1. Si-H bond of Si(OSiH₃)₂(SiH₃)-H, a model cluster for native silicon oxide, oxidized by aqueous H₂O₂ with added HCl, concerted oxidation pathway, 3 extra explicit waters, 1 mol L⁻¹ pre-associated etchant: r2SCAN-D4/SMD//B3LYP-D4 (remark: this method missed its lab check; another saddle is lower in this method) Gibbs energy barrier at 25 °C (largest rise from the reactants or any minimum reached first) 85.1 kJ/mol, log10 of the Eyring rate per bond in s⁻¹ (25 °C, 1 mol/L of preassociated etchant) -2.1
2. the aqueous oxidation of the Si-H bond of SiH(GeH3)2-H (a cluster model of SiGe) by peracetic acid, 3 further explicit waters, etchant at 1 mol/L, one-step oxidation: r2SCAN-D4/SMD//B3LYP-D4 (remark: this method missed its lab check; another saddle is lower in this method) Gibbs energy barrier at 25 °C (largest rise from the reactants or any minimum reached first) 86.5 kJ/mol, log10 of the Eyring rate per bond in s⁻¹ (25 °C, 1 mol/L of etchant) -2.4
3. Al-N bond breaking by HCl(aq) in AlN modeled as an Al(OH)F(H₂O)-NHAl(OH)₂(H₂O) cluster, with 3 extra waters treated explicitly, 1 mol L⁻¹ preassembled etchant, metal first coordinates the incoming group: ωB97M-V/SMD//B3LYP-D4 (remark: this method missed its lab check; the metal has fewer neighbors than in many solids, so may react far more easily than its film; the metal may hold too few waters; ωB97M-V's barriers on metals are below measured ones; forms with a further bridge, which can be much lower, were left out) Gibbs energy barrier at 25 °C (largest rise from the reactants or any minimum reached first) 87.6 kJ/mol, log10 of the Eyring rate per bond in s⁻¹ (25 °C, 1 mol/L of preassociated etchant) -2.6
4. Si-O bond-breaking step in wet etching of SiO₂ (modeled by the Si(OSiH₃)F₂-OSiH₃ cluster) by liquid water, no additional explicit waters, 1 M etchant, associative alternative to the lowest path found: ωB97M-V/SMD//B3LYP-D4 (remark: this method missed its lab check) Gibbs energy barrier at 25 °C (largest rise from the reactants or any minimum reached first) 126.7 kJ/mol
5. the aqueous cleavage of the Si-N bond of SiF3-N(SiH3)2 (a cluster model of silicon nitride) by water, 2 further explicit waters, in pure water, associative path: DLPNO-CCSD(T)/CBS//B3LYP-D4 plus ωB97M-V/SMD solvation (remark: this method missed its lab check; ωB97M-V's Si-N barriers are far below those from measured etch rates) Gibbs energy barrier at 25 °C (largest rise from the reactants or any minimum reached first) 55.3 kJ/mol, log10 of the Eyring rate per bond in s⁻¹ (25 °C, in pure water) 3.1
6. the aqueous oxidation of the Si-Si bond of Si(OH)3-Si(SiH3)3 (a cluster model of silicon) by H2O2, 3 further explicit waters, etchant at 1 mol/L, multistep oxidation: r2SCAN-D4/SMD//B3LYP-D4 (remark: this method missed its lab check) Gibbs energy barrier at 25 °C (largest rise from the reactants or any minimum reached first) 66.4 kJ/mol, log10 of the Eyring rate per bond in s⁻¹ (25 °C, 1 mol/L of etchant) 1.2
7. cleavage of the Si–O bond by aqueous F⁻ in the Si(OH)₂F-OSi(OH)₃ cluster model of SiO₂, 6 additional explicit H₂O, etchant at 1 mol L⁻¹, associative reaction path: LC-ωPBE-D3(BJ)/SMD//B3LYP-D4 (remark: this method missed its lab check) Gibbs energy barrier at 25 °C (largest rise from the reactants or any minimum reached first) 63.1 kJ/mol, log10 of the Eyring rate per bond in s⁻¹ (25 °C, 1 mol/L of etchant) 1.7
8. oxidation of the Si-C linkage of Si(OH)F₂-CH₂SiH₃ (a SiC or SiCO cluster model) by H₂SO₅ in aqueous solution, 3 additional explicit water molecules, 1 M preassociated etchant, stepwise oxidation: r2SCAN-D4/SMD//B3LYP-D4 (remark: this method missed its lab check) Gibbs energy barrier at 25 °C (largest rise from the reactants or any minimum reached first) 87.3 kJ/mol, log10 of the Eyring rate per bond in s⁻¹ (25 °C, 1 mol/L of preassociated etchant) -2.5
9. aqueous cleavage of the Si-C bond of Si(OH)2F-CH2SiH3 (a cluster model of SiC or SiCO) by water (helped by ethylenediamine), 3 extra explicit H2O, [etchant] = 1 M, associative alternative to the lowest pathway found: LC-ωPBE-D3(BJ)/SMD//B3LYP-D4 (remark: this method missed its lab check) Gibbs energy barrier at 25 °C (largest rise from the reactants or any minimum reached first) 127.0 kJ/mol
10. reaction Si(OSiH₃)₃-OSiH₃ + HF + HCl (aq, Si-O cleavage, SiO₂ cluster model), with 3 extra water molecules treated explicitly, 1 mol L⁻¹ preassembled etchant, via an associative pathway: r2SCAN-D4/SMD//B3LYP-D4 (remark: this method missed its lab check) Gibbs energy barrier at 25 °C (largest rise from the reactants or any minimum reached first) 67.7 kJ/mol, log10 of the Eyring rate per bond in s⁻¹ (25 °C, 1 mol/L of preassociated etchant) 0.9
11. In-P bond-breaking step in wet etching of InP (modeled by the In(OH)₂(H₂O)-PH₂ cluster) by liquid water, extra explicit H2O: 4, medium: pure water, reaction: hydrolysis: r2SCAN-D4/SMD//B3LYP-D4 (remark: this method missed its lab check; the metal has fewer neighbors than in many solids, so may react far more easily than its film; the metal may hold too few waters; ωB97M-V's barriers on metals are below measured ones) Gibbs energy barrier at 25 °C (largest rise from the reactants or any minimum reached first) 84.0 kJ/mol, log10 of the Eyring rate per bond in s⁻¹ (25 °C, in pure water) -1.9
12. H2O, assisted by NH₃, cleaving the Si-Si bond of Si(OH)₂-Si in water on an edge of a ten-atom silicon cluster capped with H modelling a (100) surface, 3 additional explicit H₂O, etchant at 1 mol L⁻¹, associative reaction path: ωB97M-V/C-PCM//B3LYP-D4 (remark: this method missed its lab check) Gibbs energy barrier at 25 °C (largest rise from the reactants or any minimum reached first) 53.6 kJ/mol, log10 of the Eyring rate per bond in s⁻¹ (25 °C, 1 mol/L of etchant) 3.4
13. cleavage of the Ge–O bond by aqueous F⁻ in the Ge(OGeH₃)₂(OH)-OGeH₃ cluster model of GeO₂, 3 extra explicit H2O, [etchant] = 1 M, associative alternative to the lowest pathway found: ωB97M-V/SMD//B3LYP-D4 (remark: this method missed its lab check) Gibbs energy barrier at 25 °C (largest rise from the reactants or any minimum reached first) 76.5 kJ/mol
14. Ga-O bond breaking by HF(aq) plus H₃O⁺(aq) in Ga₂O₃ modeled as a Ga(OH)F(H₂O)-OGa(OH)₂(H₂O) cluster, with 3 extra waters treated explicitly, 1 mol L⁻¹ preassembled etchant, metal first coordinates the incoming group: PBE0-D3(BJ)/SMD//B3LYP-D4 (remark: this method missed its lab check; the metal has fewer neighbors than in many solids, so may react far more easily than its film; the metal may hold too few waters; ωB97M-V's barriers on metals are below measured ones; forms with a further bridge, which can be much lower, were left out) Gibbs energy barrier at 25 °C (largest rise from the reactants or any minimum reached first) 31.6 kJ/mol, log10 of the Eyring rate per bond in s⁻¹ (25 °C, 1 mol/L of preassociated etchant) 7.3
15. aqueous oxidation of the Ge-Ge bond of Ge(OGeH3)(GeH3)2-GeH3 (a cluster model of germanium under its native oxide) by peracetic acid, multistep oxidation in 1 M etchant with 3 extra explicit solvent waters: LC-ωPBE-D3(BJ)/SMD//B3LYP-D4 (remark: this method missed its lab check; ωB97M-V's barriers for Ge and SiGe are far above those from measured etch rates) Gibbs energy barrier at 25 °C (largest rise from the reactants or any minimum reached first) 128.7 kJ/mol, log10 of the Eyring rate per bond in s⁻¹ (25 °C, 1 mol/L of etchant) -9.8
16. oxidation of the Zn–S bond in the ZnS cluster model Zn(OH)(H₂O)₂-SH by H₂O₂ in aqueous solution, 3 addl. explicit H2O, 1 M etchant, alt. path (not lowest found), stepwise oxidation: PBE0-D3(BJ)/SMD//B3LYP-D4 (remark: this method missed its lab check; the metal has fewer neighbors than in many solids, so may react far more easily than its film; the metal may hold too few waters; ωB97M-V's barriers on metals are below measured ones) Gibbs energy barrier at 25 °C (largest rise from the reactants or any minimum reached first) 106.7 kJ/mol
17. aqueous Zr-O scission with OH⁻ as the etching species (Zr(OH)₃-OZr(OH)₃ cluster for ZrO₂), 1 M etchant, +4 explicit H2O, hydrolytic cleavage: PBE0-D3(BJ)/SMD//B3LYP-D4 (remark: this method missed its lab check; the metal has fewer neighbors than in many solids, so may react far more easily than its film; the metal may hold too few waters; ωB97M-V's barriers on metals are below measured ones; forms with a further bridge, which can be much lower, were left out) Gibbs energy barrier at 25 °C (largest rise from the reactants or any minimum reached first) 36.8 kJ/mol, log10 of the Eyring rate per bond in s⁻¹ (25 °C, 1 mol/L of etchant) 6.3
18. the aqueous cleavage of the Sn-O bond of Sn(OH)3-OZn(OH)(H2O)2 (a cluster model of an oxide of In, Ga, Zn or Sn, such as IGZO or ITO) by oxalic acid, 3 further explicit waters, etchant at 1 mol/L, a path on which the metal first binds the new group: LC-ωPBE-D3(BJ)/SMD//B3LYP-D4 (remark: this method missed its lab check; the metal has fewer neighbors than in many solids, so may react far more easily than its film; the metal may hold too few waters; ωB97M-V's barriers on metals are below measured ones; forms with a further bridge, which can be much lower, were left out) Gibbs energy barrier at 25 °C (largest rise from the reactants or any minimum reached first) 86.0 kJ/mol, log10 of the Eyring rate per bond in s⁻¹ (25 °C, 1 mol/L of etchant) -2.3
19. cleavage of the Ti–O bond by aqueous F⁻ in the Ti(OH)₃-OTi(OH)₃ cluster model of TiO₂, extra explicit H2O: 6, etchant: 1 mol/L, path: alternative to lowest found, mechanism: metal binds incoming group first: ωB97M-V/C-PCM//B3LYP-D4 (remark: this method missed its lab check; the metal has fewer neighbors than in many solids, so may react far more easily than its film; the metal may hold too few waters; ωB97M-V's barriers on metals are below measured ones; forms with a further bridge, which can be much lower, were left out) Gibbs energy barrier at 25 °C (largest rise from the reactants or any minimum reached first) 45.0 kJ/mol
20. the aqueous cleavage of the Si-O bond of SiF3-OTi(OH)3 (a cluster model of a silicate of Ti) by water, 3 further explicit waters, in pure water, associative path: PBE0-D3(BJ)/SMD//B3LYP-D4 (remark: this method missed its lab check; the vibrations don't confirm a saddle; the metal has fewer neighbors than in many solids, so may react far more easily than its film; the metal may hold too few waters; forms with a further bridge, which can be much lower, were left out) Gibbs energy barrier at 25 °C (largest rise from the reactants or any minimum reached first) 50.7 kJ/mol, log10 of the Eyring rate per bond in s⁻¹ (25 °C, in pure water) 3.9
21. the aqueous cleavage of the Si-O bond of Si(OH)3-OGe(OH)3 (a cluster model of SiGe's oxide) by two HF, 3 further explicit waters, etchant at 1 mol/L, its parts already together, associative path: r2SCAN-D4/SMD//B3LYP-D4 (remark: this method missed its lab check; a lower path may exist) Gibbs energy barrier at 25 °C (largest rise from the reactants or any minimum reached first) 43.7 kJ/mol, log10 of the Eyring rate per bond in s⁻¹ (25 °C, 1 mol/L of preassociated etchant) 5.1
22. HF-assisted hydrolysis of the Si-Br bond of SiH(SiH₃)₂-Br (cluster model of halogen-etched Si) in water, 3 additional explicit H₂O, etchant at 1 mol L⁻¹, associative reaction path: ωB97M-V/SMD//B3LYP-D4 (remark: this method missed its lab check; counts from a minimum that may not be reached; rough, as its top isn't a saddle) Gibbs energy barrier at 25 °C (largest rise from the reactants or any minimum reached first, even off the path) 38.0 kJ/mol, log10 of the Eyring rate per bond in s⁻¹ (25 °C, 1 mol/L of etchant) 6.1
23. the aqueous cleavage of the Si-H bond of Si(OSiH3)(SiH3)2-H (a cluster model of silicon's native oxide) by water (helped by H3PO4), 3 further explicit waters, etchant at 1 mol/L, associative path: PBE0-D3(BJ)/SMD//B3LYP-D4 (remark: this method missed its lab check) Gibbs energy barrier at 25 °C (largest rise from the reactants or any minimum reached first) 92.4 kJ/mol, log10 of the Eyring rate per bond in s⁻¹ (25 °C, 1 mol/L of etchant) -3.4
24. the aqueous cleavage of the Ge-O bond of Ge(SiH3)3-OH (a cluster model of SiGe) by F⁻, 3 further explicit waters, etchant at 1 mol/L, associative path: PBE0-D3(BJ)/SMD//B3LYP-D4 (remark: this method missed its lab check; rough, as its top isn't a saddle) Gibbs energy barrier at 25 °C (largest rise from the reactants or any minimum reached first) 83.5 kJ/mol, log10 of the Eyring rate per bond in s⁻¹ (25 °C, 1 mol/L of etchant) -1.8
25. acid-promoted hydrolysis of the Si–C linkage in SiF₃–CH₂CH₂SiH₃ (model compound for SiC or SiCO) with aqueous H₃O⁺, 3 additional explicit H₂O, etchant at 1 mol L⁻¹, associative reaction path: LC-ωPBE-D3(BJ)/SMD//B3LYP-D4 (remark: this method missed its lab check; probably too high, as the hydronium must stay beside the bond) Gibbs energy barrier at 25 °C (largest rise from the reactants or any minimum reached first) 179.0 kJ/mol, log10 of the Eyring rate per bond in s⁻¹ (25 °C, 1 mol/L of etchant) -18.6
26. the aqueous cleavage of the Ti-O bond of Ti(OH)3-OTi(OH)3 (a cluster model of TiO2) by acid hydrolysis with H3O⁺, 1 further explicit water, etchant at 1 mol/L, hydrolysis: r2SCAN-D4/SMD//B3LYP-D4 (remark: this method missed its lab check; the metal has fewer neighbors than in many solids, so may react far more easily than its film; the metal may hold too few waters; with so few waters the barrier may be far off; ωB97M-V's barriers on metals are below measured ones; forms with a further bridge, which can be much lower, were left out) Gibbs energy barrier at 25 °C (largest rise from the reactants or any minimum reached first) 58.2 kJ/mol, log10 of the Eyring rate per bond in s⁻¹ (25 °C, 1 mol/L of etchant) 2.6
27. aqueous Ge-Si scission with NH₂O⁻ as the etching species (Ge(SiH₃)₂(OH)-SiH₃ cluster for SiGe), 3 extra explicit H2O, [etchant] = 1 M, direct, adduct-free alternative to the lowest pathway found: ωB97M-V/SMD//B3LYP-D4 (remark: this method missed its lab check; ωB97M-V's barriers for Ge and SiGe are far above those from measured etch rates) Gibbs energy barrier at 25 °C (largest rise from the reactants or any minimum reached first) 85.0 kJ/mol
28. NH₃-assisted aqueous-phase reaction GeH(OH)₂-GeH₃ + H2O (Ge–Ge cleavage, Ge cluster model), 3 additional explicit H₂O, etchant at 1 mol L⁻¹, associative reaction path: LC-ωPBE-D3(BJ)/SMD//B3LYP-D4 (remark: this method missed its lab check; ωB97M-V's barriers for Ge and SiGe are far above those from measured etch rates) Gibbs energy barrier at 25 °C (largest rise from the reactants or any minimum reached first) 114.1 kJ/mol, log10 of the Eyring rate per bond in s⁻¹ (25 °C, 1 mol/L of etchant) -7.2
29. reaction in which HCl cleaves the Ti–N bond of Ti(OH)₃-NH₂, a model fragment of an oxidised titanium nitride surface, in an aqueous medium, with 3 extra waters treated explicitly, 1 mol L⁻¹ preassembled etchant, metal first coordinates the incoming group: LC-ωPBE-D3(BJ)/SMD//B3LYP-D4 (remark: this method missed its lab check; the metal has fewer neighbors than in many solids, so may react far more easily than its film; the metal may hold too few waters; ωB97M-V's barriers on metals are below measured ones) Gibbs energy barrier at 25 °C (largest rise from the reactants or any minimum reached first) 45.3 kJ/mol, log10 of the Eyring rate per bond in s⁻¹ (25 °C, 1 mol/L of preassociated etchant) 4.8
30. Si-N bond-breaking reaction in wet etching of silicon nitride by aqueous HF plus H₃O⁺ (cluster model Si(NHSiH₃)(OH)₂-NHSiH₃), with 3 extra water molecules treated explicitly, 1 mol L⁻¹ preassembled etchant, via an associative pathway: PBE0-D3(BJ)/SMD//B3LYP-D4 (remark: this method missed its lab check; rough, as its top isn't a saddle; ωB97M-V's Si-N barriers are far below those from measured etch rates) Gibbs energy barrier at 25 °C (largest rise from the reactants or any minimum reached first) 32.5 kJ/mol, log10 of the Eyring rate per bond in s⁻¹ (25 °C, 1 mol/L of preassociated etchant) 7.1
31. Si(NH₂)(OH)₂-NH₂ + HO₂⁻ (O-O intact) in aqueous solution, Si-N bond cleavage (silicon nitride cluster model), 3 extra explicit H2O, [etchant] = 1 M, associative alternative to the lowest pathway found: DLPNO-CCSD(T)/CBS//B3LYP-D4 plus ωB97M-V/SMD solvation (remark: this method missed its lab check; ωB97M-V's Si-N barriers are far below those from measured etch rates) Gibbs energy barrier at 25 °C (largest rise from the reactants or any minimum reached first) 45.0 kJ/mol
32. Si-N bond breaking by H₃PO₄(aq) in SiCN modeled as a SiF₃-NHCH₃ cluster, 3 extra explicit H2O, [etchant] = 1 M, associative alternative to the lowest pathway found: ωB97M-V/C-PCM//B3LYP-D4 (remark: this method missed its lab check; rough, as a constrained structure stands in for a saddle; ωB97M-V's Si-N barriers are far below those from measured etch rates) Gibbs energy barrier at 25 °C (largest rise from the reactants or any minimum reached first) 74.1 kJ/mol